Calculated properties

With r2SCAN+U, we obtain for Li3Mn2In3O8 (space group R3m) a net moment of 0.00 μB per atom.
With r2SCAN+rVV10, we obtain for BiVI5Br (space group P1) a net moment of 0.25 μB per atom.
Calculations on LiMnO2 (space group Pnma) with r2SCAN+U+rVV10 yield a net moment of 0.00 μB per atom.
Calculations on KMo2As2 (space group I4/mmm) with r²SCAN yield a net moment of 0.00 μB per atom.
With r²SCAN, we obtain for SiH4 (space group P21/c) a net moment of 0.00 μB per atom.
With r²SCAN, we obtain for CaMgSiO4 (space group C2/c) a net moment of 0.00 μB per atom.
With r2SCAN+U, we obtain for AgFe3O6 (space group P-31m) a net moment of 0.30 μB per atom.
Calculations on HgAsO3 (space group P-31m) with r2SCAN+rVV10 yield a net moment of 0.00 μB per atom.